An isolated sheet of I1 P1 Zr1 was studied in PBEsol (remark: doubtful), where its CBM depth below vacuum equals 4.80 eV.

An isolated sheet of molybdenum(IV) sulfide (uniaxial Δa/a_0 = +1.5%, with a the shortest lattice vector) was studied in r²SCAN, where its CBM depth below vacuum equals 4.48 eV.